Calculated properties

- (101)-oriented α-cristobalite SiO2 with 4.9 × 10¹⁴ surface OCH3 groups/cm², Cl atom (in AlCl2; bonded to Al; one of 2 alike) of reacted AlCl3 (split into AlCl2 (on O) and CH3Cl (with CH3 from the slab, with no bond to the surface)), at a coverage of 0.61/nm²: r2SCAN ΔSCF on r2SCAN+rVV10 geometries (remark: not checked against measurements; other products may be lower) Cl 2p3/2 binding energy shift relative to Cl bonded to Al in gas-phase AlCl3 -2.81 eV, initial-state contribution to the chlorine 2p3/2 chemical shift from chlorine bonded to aluminum in AlCl3 vapour -1.99 eV, final-state effect on the Cl 2p3/2 core-electron binding energy shift from Cl bonded to Al in gaseous AlCl3 -0.82 eV
- BAs (space group F-43m, #216), Li interstitial at the B-core 30° Shockley partial dislocation, Burgers vector 1/6⟨112⟩, line along ⟨110⟩, glide plane (111), core structure: glide set, with its core atoms paired along the line, one defect per 13.5 Å of line: dielectric-dependent r2SCAN hybrid on r2SCAN geometries (remark: the same calculation in r2SCAN missed its lab check in Si; includes the potential of a charged line, which depends on the cell) defect–dislocation interaction energy at defect charge q = +1, with attraction counted as positive 1.03 eV